{"formula": "ZrWSi₄", "sg": "C2/m, No. 12", "xc": "PET-MAD-S 1.6 (machine-learned potential)", "lowest optical-branch frequency at the BZ center (negative for an imaginary mode) [cm^-1]": 175.9}
{"formula": "Pd₄GeSi₃", "sg": "Pm, No. 6", "xc": "PET-OMat-S (machine-learned potential)", "lowest optical-branch frequency at the BZ center (negative for an imaginary mode) [cm^-1]": 81.23}
{"formula": "anatase HfO2", "sg": "I41/amd", "case": "+1% biaxial strain in the (001) plane", "xc": "DFT-r2SCAN", "lowest optical-branch frequency at the BZ center (negative for an imaginary mode) [cm^-1]": 117.6}
{"formula": "caesium hexafluorotitanate", "sg": "P3̄m1, No. 164", "case": "-0.75% isotropic strain within the (0001) plane", "xc": "DFT-PBEsol", "lowest optical-branch frequency at the BZ center (negative for an imaginary mode) [cm^-1]": 51.97, "direction-averaged optical dielectric constant": 2.494, "directionally averaged long-wavelength refractive index": 1.579, "optical anisotropy Δn (n_e − n_o)": -0.032}
{"formula": "Hg₂SSe", "sg": "P4̄m2, No. 115", "case": "uniaxial ε_[001] = +1%, ε_⊥ = 0", "xc": "DFT-r2SCAN", "lowest optical-branch frequency at the BZ center (negative for an imaginary mode) [cm^-1]": 15.38}
{"formula": "Li₄Hf₂SiGeO₁₀", "sg": "P4̄m2, No. 115", "xc": "MACE-MPA-0 (machine-learned potential)", "lowest optical-branch frequency at the BZ center (negative for an imaginary mode) [cm^-1]": -164.8}
{"formula": "NaCsGeF6", "sg": "F-43m", "xc": "PET-MAD-S 1.6 (machine-learned potential)", "lowest optical-branch frequency at the BZ center (negative for an imaginary mode) [cm^-1]": 107.8}
{"formula": "MgBrI", "sg": "P3m1, No. 156", "case": "-0.8% strain applied along the [112̄0] axis", "xc": "PBE+D3(BJ)", "lowest optical-branch frequency at the BZ center (negative for an imaginary mode) [cm^-1]": 78.20}